Simulation summary

compound; system; functional; remark; thermodynamic threshold energy at 0 K [eV]
gas-phase dissociative ionization e⁻ + SiH3(OEt) → SiH2(OEt) + H⁺ + 2 e⁻; -; B2GP-PLYP-D3(BJ)//ωB97X-D3(BJ); not checked against measurements; 17.42
electron-impact cracking of RuO3F gas to RuO2F⁺ + O + 2e⁻; -; r2SCAN-D4//ωB97X-D3(BJ); "not checked against measurements; the double hybrid and the other functionals disagree; a ground state's spin is unsure"; 14.44
the gas-phase dissociative electron attachment e⁻ + Mo(dmae) → Mo⁻ + dmae; dmae: 2-dimethylaminoethoxo; r2SCAN-D4//ωB97X-D3(BJ); not checked against measurements; 2.67
the gas-phase dissociative ionization e⁻ + Mn(MeCp)(CO)2 → Mn(CO)2 + MeCp⁺ + 2 e⁻; -; PBE0-D3(BJ)//ωB97X-D3(BJ); "not checked against measurements; a ground state's spin is unsure"; 11.21